1. an isolated pair of neutral Sc and Tl atoms, lowest electronic state found, head-on collision, by centre-of-mass energy: scalar-relativistic Hartree-Fock (remark: not checked against measurements) internuclear separation at closest approach for E = 300 eV 0.889 Å, internuclear separation at closest approach for E = 1000 eV 0.647 Å, internuclear separation at closest approach for E = 3000 eV 0.4574 Å
2. β-Ga₂O₃ (No. 12), tellurium incorporated on the oxygen sublattice, charge 0, on the O site with 3 Ga at 1.84 to 1.94 Å, atom: Ga with 3 O at 1.82 to 1.85 Å and 1 Te at 2.43 Å, 2.4 Å from the defect: PBEsol ΔSCF on r²SCAN geometries (remark: such values missed their lab check, which had only other elements) Ga 2p core-level shift relative to the same site in the perfect crystal 0.13 eV, Ga 2p core-level binding energy shift relative to the average over Ga sites in the perfect crystal 0.19 eV
3. bond-breaking step RuO₂* → RuO* + oxygen adatom on ruthenium (0001) with a preadsorbed CO density of 3.9 nm⁻², A = 1.02 nm²: r²SCAN+rVV10//rev-vdW-DF2 (remark: the same calculation in rev-vdW-DF2 missed its lab check on clean surfaces' barriers; the clean surface was searched harder than the layer) ΔETS relative to the clean surface (gas-phase reference for both) 0.61 eV
4. a-InGaZnO₄ at a low density of 4.75 g/cm³, Ga atom (bonded to 4 O at 1.83 to 1.90 Å), quenched sample no. 4, free of defects: r²SCAN with semicore states (remark: such values missed their lab check; a learned potential made the glass) ⁷¹Ga quadrupole coupling C_Q (eQV_zz/h) 21.0 MHz
5. reaction CHF₂Cl(g) + e⁻ → CHF₂(g) + Cl⁻(g): r²SCAN-D4//ωB97X-D3(BJ) (remark: not checked against measurements) thermodynamic energy threshold E_thr at 0 K -0.02 eV
6. gas-phase reaction between MoO₂F₂ and H₂ yielding the addition product Mo(OH)₂F₂: transition-state theory with Eckart tunneling on ωB97M-V//ωB97X-D3(BJ) (remark: not checked against measurements; needs a change of spin, so may be far slower; may be far slower at low pressure; a path in another spin may be far faster) singlet-channel log₁₀[k∞(100 °C)/(cm³ molecule⁻¹ s⁻¹)] -39.8, singlet-channel log₁₀[k∞(200 °C)/(cm³ molecule⁻¹ s⁻¹)] -34.7, singlet-channel log₁₀[k∞(300 °C)/(cm³ molecule⁻¹ s⁻¹)] -31.0, singlet-channel log₁₀[k∞(400 °C)/(cm³ molecule⁻¹ s⁻¹)] -28.3
7. an adlayer of atomic Si on Co/Si-terminated CoSi(100), 1.17 nm² cell: r²SCAN+rVV10//rev-vdW-DF2 (remark: not checked against measurements; lies above a mixture of thinner and denser layers in rev-vdW-DF2; the slab's lower magnetic state isn't used) ΔEf per adsorbate at 5.1 nm^-2 vs. SiH₄(g) and H₂(g), mean -0.35 eV, ΔEf per adsorbate at 7.7 nm^-2 vs. SiH₄(g) and H₂(g), mean -0.36 eV, ΔEf per adsorbate at 10.2 nm^-2 vs. SiH₄(g) and H₂(g), mean -0.35 eV
8. Ga-doped tetragonal (P42/nmc) ZrO₂ with Ga on 12.5% of cation sites and compensating vacancies on 3.12% of O sites, Zr₂₈Ga₄O₆₂ SQS supercell, one configuration, matched to the polar phase's (001) plane at 0% biaxial strain, own lowest-energy orientation: r²SCAN+rVV10 (remark: the tetragonal cell is distorted, and is tetragonal only on average) Z*(Ga), mean 3.32 e, Z*(Zr), mean 5.32 e, Z*(O), mean -2.62 e
9. hydroxylated monoclinic ZrO₂ (1̄11) surface with a bridging OH density of 4.5 nm⁻², reaction [C6H5N]H* + HfCl4 → [C6H5N]HfCl3* + HCl at a full inhibitor layer of aniline (bound by aniline + OH* → C6H6N* + H2O; 2.3 per nm²), less one molecule per cell,, supercell area of 1.33 nm²: HSE06-D3(BJ)//r²SCAN+rVV10 (remark: not checked against measurements; a higher saddle may lie on the way; from a constrained structure, not a true saddle) transition-state energy referenced to the reactants at infinite separation -1.69 eV, barrier height measured from the adsorbed state 1.59 eV
10. GaN, vacancy-hydrogen pair (V_{Ga}–Hᵢ), charge 0, spin 1, about Cs symmetry, nucleus: N with 3 Ga at 1.88 to 1.89 Å, 3.41 Å from the atom with the most spin: HSE06 hybrid DFT isotropic hyperfine parameter A_iso of ¹⁴N 8.58 MHz, axial part b of the ¹⁴N hyperfine interaction (A∥ = a_iso + 2b) 2.87 MHz, ¹⁴N nuclear quadrupole coupling constant -1.00 MHz, ηQ 0.04, spin density integrated over the atom's Voronoi cell 0.121 electrons, integrated s spin density inside the atomic PAW sphere 0.007 electrons
11. amorphous 1:1:4 indium-gallium-zinc oxide, Ga atom (bonded to 4 O; 3.83 Å from the defect) at an O vacancy holding one H (charge -1; as H on metal; the missing O was bonded to 4 Zn; nearest metals Zn at 1.5 Å, Zn at 1.7 Å, In at 2.1 Å, Zn at 2.7 Å and Zn at 3.3 Å): LAK on r²SCAN geometries (remark: such values missed their lab check; a learned potential made the glass; it may ionize in a larger cell; metals trap two of the electrons, and in HSE06 such forms are almost never as stable as charge +1) ⁷¹Ga quadrupole coupling C_Q (eQV_zz/h) -14.4 MHz
12. gas-phase dissociative ionization e⁻ + SnMeI2 → SnMeI + I⁺ + 2 e⁻: r²SCAN-D4//ωB97X-D3(BJ) (remark: not checked against measurements) thermodynamic energy threshold E_thr at 0 K 11.99 eV
13. bare Pt(111), reaction SiMe3(NMe2) → SiMe3* + NMe2* (dissociative adsorption), 1.07 nm² cell: r²SCAN+rVV10 (remark: this method missed its lab check on barriers; its electronic state is in doubt) ΔE‡ (from the adsorbed state) 0.98 eV, apparent barrier referenced to separated reactants -0.57 eV, energy barrier of the reverse step 0.80 eV, maximum uphill energy along the reaction pathway, from any state to any later one 0.98 eV
14. Na2Au (I4/mcm), r2SCAN structure: HSE06 + Boltzmann transport with a constant mean free path (remark: the same calculation in r2SCAN missed its lab check; so anisotropic that a polycrystal's value can lie far from the mean) apparent carrier concentration from the magnitude of the mean Hall coefficient at 295 K 3.61 ×10²² cm⁻³, Hall mobility at 295 K divided by the mean free path in nm 1.12 cm2/V·s
15. amorphous 5:1:6 indium-gallium-zinc oxide, Zn atom (bonded to 4 O; 3.48 Å from the defect) at an O vacancy holding one H (charge +1; as H on metal; the missing O was bonded to 1 In, 1 Ga and 2 Zn; nearest metals Ga at 1.8 Å, Zn at 2.0 Å, In at 2.1 Å, Zn at 2.7 Å and Zn at 3.0 Å): LAK on r²SCAN geometries (remark: such values missed their lab check; a learned potential made the glass) ⁶⁷Zn quadrupole coupling constant (C_Q) 21.5 MHz
16. aqueous [GeF3(OH)3]²⁻, octahedral, singlet: B3LYP-D4/C-PCM with no outer waters O–H bond length for the most positively charged H 0.968 Å, ZPE 120.3 kJ mol⁻¹, number of atoms directly bonded to the germanium atom 6